{"compound": "OsRh3In4", "space_group": "Im-3m", "method": "r2SCAN+rVV10", "bulk modulus B [GPa]": 190}
{"compound": "Mg4VO5", "space_group": "R-3m", "method": "r2SCAN+U", "bulk modulus B [GPa]": 170}
{"compound": "NaTlCl2", "space_group": "R-3m", "method": "r2SCAN+rVV10", "bulk modulus B [GPa]": 26}
{"compound": "CeBiNSe2", "space_group": "P4/nmm", "method": "r²SCAN", "bulk modulus B [GPa]": 60}
{"compound": "TaBi7H2", "space_group": "C2/m", "method": "GGA-PBEsol", "bulk modulus B [GPa]": 38}
{"compound": "AgBi8Cu7O8Se2S6", "space_group": "Pm", "method": "r2SCAN+rVV10", "bulk modulus B [GPa]": 85}
{"compound": "DyMg7", "space_group": "Cmcm", "method": "r²SCAN", "bulk modulus B [GPa]": 40}
{"compound": "La2Cu2O5", "space_group": "Pnma", "method": "r2SCAN+U", "bulk modulus B [GPa]": 109}